beryllium telluride (BeTe) in F-43m ((111) plane strained biaxially by +1%) was studied in TM, where its strain energy E_s equals 1.954 meV/atom and its ⟨σ_∥⟩ (tension positive) equals 1.409 GPa.